Computed values

| Compound | Case | Functional | Remark | Result |
|---|---|---|---|---|
| transition state for S penetration into the Ru(0001) surface | 1.7 S atoms/nm², between its most stable site on the surface and that 2.15 to 4.3 Å deep | rev-vdW-DF2 | the saddle leads to a state with a displaced host atom | partial charge on S from Bader analysis -0.41 e |
| the reaction Ni(EtCp)2* → Ni(cyclo[C(CHCH3)CHCHCHCH])(EtCp)* + H* on Ni(111) | - | optB88-vdW//rev-vdW-DF2 | the same calculation in rev-vdW-DF2 missed its lab check | forward barrier Ea,fwd, referenced to the adsorbed reactant 0.59 eV; transition-state energy relative to the gas-phase reactant -1.43 eV |
| tetragonal P42/nmc Hf0.5Zr0.5O2 co-doped with Gd on 3.12% of cation sites and F on 1.56% of anion sites | σ = 0, single SQS configuration, Zr16Hf15GdO63F | r2SCAN+rVV10 | - | volumetric mass density 8.235 g/cm3; effective polar phonon wavenumber 167 cm-1 |
| β polymorph of Ga2O3 (C2/m) with 6.3×10²⁰ tin atoms per cm³ in place of 1.67% of its gallium atoms | periodic supercell, dopant charge state q = 0, site next to 6 O, undoped r2SCAN cell parameters, site point group m, SOC not included | r²SCAN | not checked against measurements | zone-folding-corrected Fermi velocity ratio vF(doped)/vF(undoped band) 1; unfolded-band spectral weight at kF 97 %; Sn-derived fraction of the band at the Fermi level EF 3.1 %; site-projected band weight at the Fermi surface (replaced atom, before doping) 0.9 % |